Computed values

* tetragonal NbFeBa2O6 (P4/mmm), neutral Cu at an interstitial site, 30-atom cell, chemical potentials of the pure elements: WC (remark: not the ground state; doubtful: it includes the strain energy of another functional's geometry) E_form 3.95 eV